First-principles data

1. BiSb3Te4Se2, sheet: HSE06@PBE (remark: doubtful) conduction band minimum below the vacuum level 4.1 eV
2. (11-20) trigonal Be2BiI surface in P3m1, d_slab = 6.2 Å: PBEsol (remark: doubtful: the cells may differ in a second way, such as a distortion that only some of them made, so their differences needn't come from the stated change) conduction band minimum below the vacuum level 4.0 eV
3. (100) tetragonal Li3AgCl3Br surface in I4mm, d_slab = 7.8 Å: HSE06@PBE conduction band minimum below the vacuum level 2.8 eV
4. (11-20) rhombohedral Li2ClI surface in R-3m, d_slab = 4.0 Å: PBE conduction band minimum below the vacuum level 2.1 eV